Simulation summary

Crystal & Space group & System & Method & Remark & Result \\
\hline
Ag2 Cu1 (110) & Fmmm & 7.6 Å thick & r²SCAN & - & E$_{surf}$ 1.27 J/m² \\
TiRu4Al3 & I4/mmm & Pt substituting for Ru, 1 in 16 & GGA-PBEsol & - & density of electronic states g(E) within roughly 0.4 eV on either side of the Fermi level 0.623 states/eV per atom \\
Bi2Al4O9 & Pbam & Cd substituting for Al (6-fold site), 1 in 8 & r2SCAN+D3(BJ)-ATM & doubtful & total spin moment m$_s$ of the cell 0.500 μ_B; largest atomic spin magnetic moment 0.103 μ_B \\
Ga1 Sr3 Zn3 (001) & P$\bar{1}$ & 14.6 Å thick & rev-vdW-DF2 & doubtful: the cell's symmetry or starting geometry may have kept it from a lower structure & work function φ 3.56 eV \\
chalcopyrite silver indium selenide & I$\bar{4}$2d & indium-site gallium, on 1 of 10 sublattice sites & PET-MAD-S 1.6 (machine-learned potential) & - & substitution energy E$_{sub}$ -0.06 eV \\
Au1 Sb1 (11$\bar{2}$0) & R$\bar{3}$m & 8.2 Å thick & SevenNet-0 (machine-learned potential) & - & E$_{surf}$ 0.21 J/m² \\
LaY4Au5 & - & (110) film, about 10 Å thick, with Ni for the outermost Au & HSE & - & theoretical band gap 0.00 eV \\
N1 Si3 Zr5 & P6$_3$/mcm & zirconium-site hafnium (8-fold site), on 1 of 20 sublattice sites & r²SCAN & - & density of electronic states g(E) within roughly 0.4 eV on either side of the Fermi level 0.407 states/eV per atom \\
Be2CuGaTe4 & I-42m & Zn substituting for Ga, 1 in 4 & r²SCAN & - & substitution energy E$_{sub}$ 0.20 eV \\
Br2 Cl2 Cs2 Pb1 & I4/mmm & - & HSE & - & cell parameter a 5.680 Å; cell parameter along the c axis 18.29 Å; ρ 3.961 g cm⁻³; mean NN distance 3.108 Å; mean nearest-neighbor distance d$_{NN}$(Br) 3.012 Å \\
RuSn2 & I4/mcm & (100) surface, 6.4 Å film & PET-MAD-S 1.6 (machine-learned potential) & doubtful & E$_{surf}$ 0.94 J/m² \\
As2 Yb1 Zn2 & P$\bar{3}$m1 & neutral ytterbium vacancy, 30-atom host supercell & MS1 & doubtful & density of electronic states g(E) within roughly 0.4 eV on either side of the Fermi level 0.235 states/eV per atom \\
F3 Pb1 (001) & Fm$\bar{3}$m & 18.0 Å thick & r2SCAN+rVV10+SOC & - & theoretical band gap 2.48 eV \\
S1 Se1 Zn2 & Pmc2$_1$ & neutral copper in an interstitial position, 32-site supercell, all Δμ = 0 relative to the elemental phases & r²SCAN & - & E$_f$ 3.12 eV \\
Hf7 N8 Zr1 & P$\bar{1}$ & nitrogen-site sulfur (site 3 of 4), on 1 of 16 sublattice sites & r²SCAN & - & density of electronic states g(E) within roughly 0.4 eV on either side of the Fermi level 0.300 states/eV per atom \\
Al3 C3 Hf4 Ti2 & C2/c & - & r2SCAN+SOC & doubtful: it includes the strain energy of another functional's geometry & E$_f$ -0.80 eV/atom \\
In4 Pd2 Rh1 & I4/mmm & neutral indium-on-rhodium antisite defect, 28-atom host supercell & HSE & - & density of electronic states g(E) within roughly 0.4 eV on either side of the Fermi level 0.324 states/eV per atom \\
Al6 Ni1 Zn2 & P31m & neutral zinc vacancy, 27-atom host supercell & GGA-PBEsol & - & density of electronic states g(E) within roughly 0.4 eV on either side of the Fermi level 0.375 states/eV per atom \\
Mg1 Sc2 Y1 Zn4 & R$\bar{3}$m & - & SG4 & - & theoretical band gap 0.00 eV \\
Ag6 Mg1 Y1 & C2/m & silver-site lead (next to 8 Ag, 3 Mg and 1 Y), 4.17% Pb-doped & r2SCAN+SOC & - & density of electronic states g(E) within roughly 0.4 eV on either side of the Fermi level 0.353 states/eV per atom \\
V3Mn2Fe & P4/mmm & Cr substituting for Mn, 1 in 8 & optPBE-vdW & - & density of electronic states g(E) within roughly 0.4 eV on either side of the Fermi level 0.959 states/eV per atom; spin polarization P close to the Fermi level 14.18 %; largest atomic spin magnetic moment 1.166 μ_B \\
Hf5 Mo1 N6 & P$\bar{6}$m2 & neutral hafnium vacancy (site 3 of 3), 48-atom host supercell & r2SCAN+SOC & - & density of electronic states g(E) within roughly 0.4 eV on either side of the Fermi level 0.339 states/eV per atom \\
Pd20Te7 & R-3 & Zn substituting for Pd (site 3 of 4), 1 in 20 & HSE & - & substitution energy E$_{sub}$ 0.13 eV \\
MgZn3W4N8 & C2/m & - & GGA-PBEsol & - & hole effective mass m$_h$* harmonically averaged over directions 0.577 mₑ; ΔH$_{mix}$ relative to MgWN$_2$ (P63/mmc) and ZnWN$_2$ (P63/mmc) -2.194 meV/atom \\